DFT results

monoclinic LaPt₃B [Pm], neutral antisite boron on the platinum sublattice (B_Pt) (12-fold site), 30-atom cell, from the pure elements | r²SCAN+SOC (remark: doubtful: it includes the strain energy of another functional's geometry) | formation energy E_f: 3.11 eV
IrSnSe [P21/c], As substituting for Sn, 1 in 12 | DFT (r2SCAN) | lattice parameter a: 6.419 angstrom | length of lattice vector b: 6.349 angstrom | c: 6.452 angstrom | average distance from the dopant site to its 4 nearest neighbors: 2.567 angstrom | ΔV/V (per-atom volumes): -0.702 %